Calculated properties

With r2SCAN, we obtain for MnPt4Al3 (space group R-3m) a real part of the dielectric constant at a wavelength of 633 nm of -8.4 and an imaginary permittivity ε″ at 633 nm of 9.5.

Calculations on CaMg$_{13}$ (space group #226) with r2SCAN yield a real part of the dielectric constant at a wavelength of 633 nm of -27 and an imaginary permittivity ε″ at 633 nm of 14.